Computed values

At the PBEsol level, Ir7Ni5 (Pmm2) shows an atomic volume of 12.7 A^3/atom.
At the r2SCAN level, hexagonal ZrO (P-62m) shows an electronic DOS in a window of about ±0.2 eV centered on the Fermi energy of 0.029 states/eV per atom, a polycrystalline shear modulus in the Voigt-Reuss-Hill approximation of 126.7 GPa, a Hill Young's modulus EH of 316.6 GPa, an elastic stiffness constant C11 of 360.4 GPa, an elastic stiffness constant C12 of 110.2 GPa and an elastic stiffness constant C13 of 145.2 GPa.
At the PBEsol level, Mn₂CoInN (P4/mmm, tetragonal) shows a ρ_calc of 8.816 g/cm3, a mean distance to the closest neighbouring atom of 2.062 Å, a unit cell dimension a of 3.783 Å, a cell parameter along the c axis of 3.917 Å and an average of the 2 shortest interatomic distances from the Co site of 1.958 Å.
According to r2SCAN, In4AlPSb4 (R3m) has a bulk modulus of 48 GPa.
At the r2SCAN level, WMoC (Pca2₁, orthorhombic) (uniaxial strain ∥ [001]: -0.8%) shows an electronic DOS in a window of about ±0.4 eV centered on the Fermi energy of 0.508 states/eV per atom, a strain energy of 1.060 meV atom⁻¹ and a σ (uniaxial, tension positive) of -3.281 GPa.
According to optB88-vdW, YPt2Pb (P63/mmc) (remark: doubtful: it includes the strain energy of another functional's geometry) has a formation energy of -0.76 eV/atom.
At the r2SCAN+D3(BJ) level, RbPaF₆ (Cmme, orthorhombic) (P = 2.5 GPa) (remark: doubtful) shows an effective mass of electrons of 6.73 m0.
According to PBEsol, wolframite InTaO4 (P2/c) (-2% biaxial strain in the (010) plane) has an E_onset (α = 10 μm⁻¹) of 4.202 eV, a reflectance R at λ = 589 nm of 16.29 %, a n(589 nm) of 2.354, an extinction coefficient κ (λ = 589 nm) of 0.000, a n(193 nm) of 2.017 and an extinction coefficient κ (λ = 193 nm) of 1.546.
At the r2SCAN level, Mn₃NbZn₈ (P3m1, trigonal) (P = 15 GPa) shows an atomic volume of 13.0 A^3/atom.
According to M06-SX, AlInB₈P₆Sb₄ (Pm, monoclinic) (uniaxial strain ∥ [010]: -2%) has a calculated Eg of 0.53 eV.
According to PET-MAD-S 1.6 (machine-learned potential), Ti₂NbWC₃ (Cm, monoclinic) ((001) plane strained biaxially by -1.2%) has a strain energy of 4.959 meV atom⁻¹ and a mean in-plane normal stress in the tension-positive convention of -5.708 GPa.
According to SevenNet-l3i5 (machine-learned potential), Cu3AuLi6 (C2) has a lowest optical phonon frequency at Γ (imaginary shown as negative) of 36.23 cm⁻¹.